Calculated properties

interstitial oxygen in amorphous indium gallium oxide (In:Ga = 1:5) (at a site where it relaxes in charge state 0 to a peroxide ion, with O–Ga bonds of 2.00 and 2.09 Å on one O and 1.87 and 1.99 Å on the other) was studied in r2SCAN (remark: a learned potential made the glass; not checked against measurements, and a related check on crystals missed; a single hole may be bound too weakly; one site in one model), where its transition level ε(-1/-2) measured down from the CBM equals 1.49 eV and its transition level ε(-1/-2) measured from the VBM equals 0.60 eV.
Within RPBE//r2SCAN+rVV10, the removal of one surface atom as SiCl3(g) on HCl-covered Si(100), 5.1 molecules/nm² adsorbed on the clean p(2×2) buckled-dimer reconstruction (surface unit cell of 1.18 nm²) (remark: not checked against measurements; a rebuilt layer, which a real surface needn't reach; an upper bound) is found to have an energy required for removal at the least strongly held site found, any ligands being taken from the surface of 2.30 eV.
Within r2SCAN on HSE06 geometries, interstitial Co in zinc-blende SiGe in F-43m (an ordered alloy, charge 0, spin 3/2, about Td symmetry, nucleus: Si with 4 Ge at 2.40 Å, 7.21 Å from the atom with the most spin, mean of 4 alike) (remark: the isotropic part lacks core polarization) is found to have an A_iso(²⁹Si) of -3.17 MHz and a ²⁹Si dipolar hyperfine coupling T (A∥ = a_iso + 2T) of -0.06 MHz.
Within HSE06+D3(BJ)//r2SCAN+rVV10, a single Ti adatom on clean MgO(100) (remark: the same calculation in r2SCAN+rVV10 missed its lab check on metal adatoms) is found to have an adatom adsorption energy E_ads (gas-phase atom as zero, negative if bound) of -1.774 eV.